Computed values

According to r²SCAN, NbCu3Zn2 (space group P4/mmm) has a first-neighbor distance r(Cu–Zn) of 2.52 Å and a first-neighbor distance r(Nb–Cu) of 2.75 Å. According to r²SCAN, Co2ThGe2 (space group I4/mmm) has a first-neighbor distance r(Co–Ge) of 2.35 Å and a first-neighbor distance r(Th–Co) of 3.18 Å. At the r2SCAN+U level, UCa2Na3O6 (space group C2/m) shows a first-neighbor distance r(U–O) of 2.16 Å, a first-neighbor distance r(Ca–O) of 2.36 Å and a first-neighbor distance r(Na–O) of 2.45 Å. At the r²SCAN level, Nb5TaC4 (space group C2/m) shows a first-neighbor distance r(Nb–C) of 2.17 Å and a first-neighbor distance r(Ta–C) of 2.21 Å. At the r2SCAN+rVV10 level, MgLa5Te8 (space group I-4) shows a first-neighbor distance r(Mg–Te) of 3.02 Å and a first-neighbor distance r(La–Te) of 3.21 Å. At the r²SCAN level, Pt7SrBa2B2 (space group R-3m) shows a first-neighbor distance r(Pt–B) of 2.17 Å, a Pt–Pt nearest-neighbor distance of 2.78 Å, a first-neighbor distance r(Sr–Pt) of 3.19 Å and a first-neighbor distance r(Ba–Pt) of 3.30 Å. According to r2SCAN+U, cobalt chromate (CoCrO4) (space group I4_1md) has a first-neighbor distance r(Co–O) of 1.86 Å and a first-neighbor distance r(Cr–O) of 1.87 Å. At the r²SCAN level, RuCr2Nb3 (space group P4/mmm) shows a first-neighbor distance r(Nb–Cr) of 2.66 Å and a first-neighbor distance r(Nb–Ru) of 2.74 Å. According to r²SCAN, Mo2EuLiO8 (space group P2/c) has a first-neighbor distance r(Mo–O) of 1.76 Å, a first-neighbor distance r(Li–O) of 2.03 Å and a first-neighbor distance r(Eu–O) of 2.25 Å. At the r2SCAN+U level, FeGdRbO3 (space group P2_1/m) shows a first-neighbor distance r(Fe–O) of 1.96 Å, a first-neighbor distance r(Gd–O) of 2.32 Å and a first-neighbor distance r(Rb–O) of 3.02 Å. At the r²SCAN level, CaFeRuSi2 (space group I-4m2) shows a first-neighbor distance r(Fe–Si) of 2.38 Å, a first-neighbor distance r(Ru–Si) of 2.38 Å and a first-neighbor distance r(Ca–Si) of 3.07 Å. At the r²SCAN level, Hf3Mg5 (space group P4/mmm) shows a Hf–Hf nearest-neighbor distance of 3.11 Å and a Mg–Mg nearest-neighbor distance of 3.11 Å.